First-principles data

Compound & Space group & measured & Theory & E$_{form}$ [eV atom⁻¹] \\
\hline
chromium(II) fluoride & Pbca & CrF2 (P21/c): formation enthalpy = -778 kJ/mol (298 K) & r2SCAN+U & -2.69 \\